DFT results

Formula & Space group & System & Method & Atomic volume [Å3/atom] \\
\hline
Ti2Co3Rh3 & #166 & - & GGA-PBEsol & 12 \\
Ta2Mo5Co & #47 & - & PET-OMat-S (machine-learned potential) & 16 \\
CaMgZr2O6 & Pmn21 & - & rigid-ion Morse (force field) & 12 \\
La2OsRhSi4 & #38 & uniaxial [100] strain of +2% & r²SCAN & 19 \\
In3GaAl3P7 & #160 & (0001) biaxial strain, ε = +2% & GGA-PBEsol & 23 \\
IrSF & #156 & - & rev-vdW-DF2 & 15 \\
Fe3Co2 & #164 & (0001) biaxial strain, ε = -3% & MEAM (force field) & 12 \\
ordered Ca3Mo0.5W0.5O6 & #148 & uniaxial [11-20] strain of +2% & GGA-PBEsol & 14 \\
AuPd4 & #166 & - & PET-OMat-S (machine-learned potential) & 16 \\
Co3Ni3Ge2Si4 & #6 & - & r²SCAN & 12 \\
Pd3Nb2S8 & #164 & - & rVV10 & 25 \\
Ga7N2P2As3 & #160 & - & r²SCAN & 19 \\
TaV7 & I4/mmm & - & HSE & 14 \\
ScBi & Pm-3m & - & SCAN & 25 \\
Gd2Co2B3C & #1 & at 1.5 GPa & r²SCAN & 13 \\
SrAg2Pb2 & #129 & - & HSE & 28 \\